{"compound": "bare Mo(110)", "system": "surface Mo atom (bonded to H and 10 Mo, and to 2 C of the adsorbate; 0.1 Å above the adsorbate-free surface's top heavy atom) beside intact adsorbed acetylacetone (enol), coverage 0.89 per nm²", "method": "r2SCAN ΔSCF on r2SCAN+rVV10 geometries", "remark": "its lab check passed, but had no case like this", "Mo 3d5/2 BE (vs. E_F, one-point calibration to experiment) [eV]": 227.79, "Mo 3d5/2 chemical shift referenced to the substrate's own Mo 3d5/2 line [eV]": -0.10, "ΔBE_initial(Mo 3d5/2) vs. substrate peak [eV]": -0.02, "ΔBE_final(Mo 3d5/2) vs. substrate peak [eV]": -0.08}